Calculated properties

We ran r2SCAN meta-GGA on MgCu2Se2 (No. 166) and found that its hole mass (in the ab plane) is 1.0 m_e and its hole mass (along c) is 0.52 m_e.
We ran r2SCAN+rVV10 on BaAg2Te2 (P-3m1) and found that its hole mass (in the ab plane) is 0.35 m_e and its hole mass (along c) is 0.79 m_e.
We ran r2SCAN meta-GGA on V2Te2O9 (No. 14) and found that its hole mass (along b) is 1.4 m_e, its hole mass (along c) is 1.5 m_e and its hole mass (normal to the bc plane) is 4.0 m_e.
When NiNd2BaO5 (No. 71) is calculated with r2SCAN+U, the hole mass (along a) is 0.82 m_e, the hole mass (along c) is 3.6 m_e and the hole mass (along b) is 15 m_e.
When OsAlPbO6 (No. 149) is calculated with r2SCAN meta-GGA, the hole mass (in the ab plane) is 1.9 m_e and the hole mass (along c) is 2.4 m_e.
When Mn2GeO4 (Pnma) is calculated with r2SCAN+U, the hole mass (along b) is 2.5 m_e, the hole mass (along a) is 5.6 m_e and the hole mass (along c) is 8.8 m_e.
We ran r2SCAN+U on Co3YO6 (No. 12) and found that its hole mass (at 5° from c) is 3.0 m_e and its hole mass (across that direction) is 2.8 m_e.
When InLaPbCl6 (No. 163) is calculated with r2SCAN+rVV10, the hole mass (in the ab plane) is 1.6 m_e and the hole mass (along c) is 23 m_e.
When AuIn3O6 (P-1) is calculated with r2SCAN meta-GGA, the hole mass (at 10° from the normal to the ac plane) is 0.78 m_e, the hole mass (at 9° from [10−1]) is 2.6 m_e and the hole mass (at 21° from a) is 5.0 m_e.
When C11H8O3 (No. 15) is calculated with r2SCAN+rVV10, the hole mass (at 7° from a) is 4.9 m_e, the hole mass (at 7° from the normal to the ab plane) is 12 m_e and the hole mass (along b) is 23 m_e.
We ran r2SCAN meta-GGA on CuTm3SiS7 (No. 173) and found that its hole mass (in the ab plane) is 1.0 m_e and its hole mass (along c) is 3.5 m_e.
When FeCuP2O7 (No. 1) is calculated with r2SCAN+U, the hole mass (at 5° from c) is 10 m_e and the hole mass (at 14° from the normal to the bc plane) is 24 m_e.
We ran r2SCAN+U on SnNiBi2O6 (No. 14) and found that its hole mass (at 25° from the normal to the bc plane) is 1.7 m_e, its hole mass (along b) is 3.5 m_e and its hole mass (at 5° from [10−1]) is 4.2 m_e.
We ran r2SCAN+rVV10 on C7H5Cl2NO2 (No. 19) and found that its hole mass (along c) is 13 m_e, its hole mass (along b) is 14 m_e and its hole mass (along a) is 16 m_e.
We ran r2SCAN+U on Ni2HgTeO6 (No. 146) and found that its hole mass (in the ab plane) is 2.3 m_e and its hole mass (along c) is 5.7 m_e.
We ran r2SCAN+rVV10 on Sc6BeBr10 (No. 2) and found that its hole mass (at 16° from b) is 2.6 m_e, its hole mass (at 10° from the normal to the bc plane) is 3.1 m_e and its hole mass (at 8° from c) is 6.0 m_e.
We ran r2SCAN meta-GGA on GdYV2O8 (I-4m2) and found that its hole mass (in the ab plane) is 3.9 m_e and its hole mass (along c) is 7.5 m_e.
When Mg5TeSe4 (No. 156) is calculated with r2SCAN+rVV10, the hole mass (in the ab plane) is 0.70 m_e.
We ran r2SCAN meta-GGA on barium sulfate (No. 141) and found that its hole mass (in the ab plane) is 2.8 m_e and its hole mass (along c) is 2.6 m_e.
We ran r2SCAN meta-GGA on MgZrNi2Bi2 (I-42d) and found that its hole mass (in the ab plane) is 0.44 m_e and its hole mass (along c) is 0.23 m_e.
We ran r2SCAN+rVV10 on Ba3As2S7 (No. 15) and found that its hole mass (along b) is 14 m_e, its hole mass (at 10° from a) is 14 m_e and its hole mass (at 10° from the normal to the ab plane) is 17 m_e.
We ran r2SCAN meta-GGA on Ba2HfZrN4 (P4mm) and found that its hole mass (in the ab plane) is 0.47 m_e and its hole mass (along c) is 4.2 m_e.
When PuSr3N4 (No. 42) is calculated with r2SCAN meta-GGA, the hole mass (along c) is 0.61 m_e, the hole mass (along a) is 2.2 m_e and the hole mass (along b) is 7.4 m_e.
When Bi5Ga3Cl12 (R-3c) is calculated with r2SCAN+rVV10, the hole mass (in the ab plane) is 11 m_e and the hole mass (along c) is 4.1 m_e.